[r²SCAN] phosphorus atom replacing nickel at the Σ3 [1-10](112) symmetric tilt grain boundary in NiAl of CsCl type, substituted for the most compressed Ni atom, one solute atom per 0.80 nm² of grain boundary (remark: not checked against measurements): energy of the segregated solute minus that of the solute on a substitutional site in bulk NiAl = 0.14 eV